Simulation summary

compound & space group & system & experiment & functional & electron affinity [eV] \\
\hline
wurtzite indium(III) arsenide(10-10) surface & P6_3mc, #186 & 3.7 Å film & InAs (phase not stated): electron affinity = 4.9 eV (vacuum-cleaved surface) & r2SCAN & 3.6 \\